Ti(0001)-supported Pd4 cluster, lowest form found, unreacted with the surface by r2SCAN+rVV10 (remark: this method missed its lab check; a larger cell may hold a lower, longer shape; the slab's magnetism may be an artefact; this method wrongly makes the bulk metal magnetic) → energy per atom relative to the bulk metal -0.78 eV